* C₂H₁₂ClNNa₂O₈P₂ [P2₁/m]: r²SCAN+rVV10 b-axis hole mass mh,b 12 m_0, m* of holes at 2° from the normal to (100) 20 m_0
* CsMnBr₃ [P6₃/mmc]: r²SCAN+U+rVV10 mh (∥ ab) 2.5 m_0, c-axis hole effective mass 11 m_0
* ZrTiO₄ [Cmmm]: r²SCAN b-axis hole mass mh,b 1.8 m_0, hole effective mass along the a axis 1.9 m_0, c-axis hole effective mass 2.2 m_0
* BiHgO₂Cl [P2₁/m]: r²SCAN+rVV10 b-axis hole mass mh,b 2.0 m_0, hole effective mass at 9° from [10−1] 4.5 m_0, hole effective mass at 21° from [101] 7.2 m_0